reaction of adsorbed Al(CH3)3F with adsorbed MoOF3 to form adsorbed Al(CH3)2F and MoO(CH3)F3 on Mo(110); r2SCAN+rVV10//rev-vdW-DF2 (remark: this method puts whole depositions too far uphill; a pose with a barely broken bond is lower); Δ_rE for separately adsorbed species -0.44 eV